Compound & System & Method & Remark & d(C_ads–Si_surf), shortest [Å] & d(N_ads–Si_surf), shortest [Å] & d(N_ads–Nb_surf), shortest [Å] & d(C–H) in the adsorbate [Å] & Maximum C–N bond distance in the adsorbate [Å] \\
\hline
CH3NCH2 adsorbed on Si-terminated NbSi2(10-12) precovered with 5.9 C per nm² & 1.53 nm² cell & rev-vdW-DF2 & the surface itself rearranges; the layer rearranges into a lower form than its reference; the layer has a lower arrangement that the search missed; the search may have missed a lower arrangement of the layer; the layer is metastable & 1.95 & 1.81 & 2.46 & 1.10 & 1.51 \\